DFT results

At the r2SCAN+rVV10 level, the short-circuited CoAl(001)/wz-AlN(0001)/CoAl(001) heterostructure with each electrode terminated by its Co plane (film thickness 8 cation planes, CsCl-type CoAl electrodes strained to the film, sharp interfaces, single domain, plane index increasing in the direction of P) (remark: not checked against measurements) shows an out-of-plane polar cation-anion offset in cation plane 7 of 0.58 Å and an out-of-plane polar cation-anion offset in cation plane 8 of 0.61 Å.

At the r2SCAN+rVV10 level, a shorted ferroelectric capacitor with P4mm BaTiO₃(001) meeting the terminal Ir plane of IrAl(001) at both interfaces (16 cation planes thick, ending in TiO2 below and BaO above, CsCl-type IrAl strained to fit the film, abrupt single-domain model, polarized toward the top interface, planes counted from the interface that the polarization points away from) (remark: not checked against measurements; the electrode is strained by up to 6.2%) shows an out-of-plane polar cation-anion offset in cation plane 7 of 0.16 Å, an out-of-plane polar cation-anion offset in cation plane 8 of 0.14 Å, an out-of-plane polar cation-anion offset in cation plane 9 of 0.16 Å, an out-of-plane polar cation-anion offset in cation plane 10 of 0.14 Å, an out-of-plane polar cation-anion offset in cation plane 11 of 0.16 Å and an out-of-plane polar cation-anion offset in cation plane 12 of 0.14 Å.